First-principles data

Crystal & Space group & System & Theory & Remark & Result \\
\hline
oxygen vacancy with incorporated hydrogen near the interface of amorphous SiO2 on amorphous InGaZnO4, model 2 & - & a-InGaZnO4 side of interface 2, d = 0.5 Å & DFT (r2SCAN) & one site in one model; the defect moves or rebonds away from this site; a lower structure may be missing; the passivant doesn't stay bonded at the defect; binding against interstitial H probably comes from the glass's unlike sites, not an attraction; includes a wider rearrangement of the stack; not checked against measurements & E_B, positive when bound, relative to interstitial H 5.0 Å deep in amorphous SiO2, E_F at the centre of the amorphous InGaZnO4 gap -0.11 eV \\
magnesia (MgO) & Fm-3m & substitutional Pb on the Mg site, neutral, defect concentration 1 × 10²⁰ cm⁻³ & PBEsol (partly with r2SCAN force constants) + T-matrix and Boltzmann transport & the same calculation in r2SCAN missed its lab check & LTC at 300 K with a 20 nm boundary MFP 15.7 W/m-K; LTC at 300 K with a 100 nm boundary MFP 23.0 W/m-K; LTC at 300 K with a 1000 nm boundary MFP 28.3 W/m-K \\
conversion of In(OH)2(NHInF(OH)(H2O))(H2O) into In(OH)2(NH2)(H2O) and InFCl(OH)(H2O) by reaction with HCl in water & - & pure water as a continuum only, non-dissociated solutes at 1 mol/L & LC-ωPBE-D3(BJ)/SMD//B3LYP-D4 & checked against only a few measurements & ΔG of reaction (25 °C) -73.4 kJ mol⁻¹ \\
NF3 adsorbed on hydroxylated hexagonal La2O3(0001), with 10.0 OH per nm² & - & coverage 0.83 per nm², intact & rev-vdW-DF2//r2SCAN+rVV10 & not checked against measurements; one of several forms of this termination; the surface is metastable, as it has a lower form; at best metastable, as a reacted form is lower in r2SCAN+rVV10 & adsorption energy (negative if bound) -0.20 eV \\
gas-phase reaction SiCl3(OMe) → SiCl2(OMe) + Cl & - & - & PBE0-D3(BJ) & - & interatomic distance from silicon to the chlorine atom of the leaving ligand in the reactant 2.033 Å; cumulative Wiberg-Mayer bond order of the leaving ligand to the remaining fragment 0.88; relaxed force constant of the breaking bond 292 N/m; Σq_Bader over the atoms of the leaving ligand, reactant state -0.76 e; vertical electronic dissociation energy (unrelaxed fragments) 466 kJ mol⁻¹ \\
gaseous Nb(O)Me2⁻ & - & anion of: dimethyloxoniobium & ωB97M-V//ωB97X-D3(BJ) & a ground state's spin is unsure & ground-state multiplicity 3 \\
In-Ga-Zn oxide (amorphous, 4:2:3 metal atomic ratio) & - & O atom (neighbours Zn at 1.87 Å (which has 3 O), In at 2.08 Å (4 O), In at 2.17 Å (6 O); 2.66 Å from the defect) at an O vacancy (charge +1; the missing O was bonded to 2 In and 2 Zn; nearest metals In at 1.9 Å, Zn at 2.2 Å, In at 2.3 Å, Zn at 2.6 Å and In at 3.4 Å) & HSE06 on r2SCAN geometries & a learned potential made the glass; this form is never the stable one in HSE06 & site-projected s spin magnetisation (PAW sphere) 0.005 electrons; atomic p spin population (PAW sphere) 0.057 electrons \\
elementary step SiCl(CH3)3* + * → SiCl(CH3)2* + CH3* on Ir(111) & - & - & harmonic transition-state theory on r2SCAN+rVV10//rev-vdW-DF2 & the same calculation in rev-vdW-DF2 missed its lab check on barriers; a lower path, on which other bonds change too, may exist & base-10 logarithm of the forward reaction rate constant in s⁻¹ at 200 °C -3.5; base-10 logarithm of the forward reaction rate constant in s⁻¹ at 300 °C -0.9; base-10 logarithm of the forward reaction rate constant in s⁻¹ at 400 °C 1.0; log10 of the reverse reaction rate per site in s⁻¹ at unit coverages and 300 °C -11.2; reactive sticking coefficient at 300 °C (log10) -10.0 \\